With GGA-PBEsol, we obtain for substitutional Rh on the Ir site (Rh_Ir) in CuNiIrS₄ (Imma) (1-in-4 replacement) a density of states within about 0.4 eV of the Fermi energy of 0.506 states/eV per atom.
With HSE, we obtain for Co₄IrPtPd₂Si₄ (I4̄2m) a density of states within about 0.4 eV of the Fermi energy of 0.352 states/eV per atom.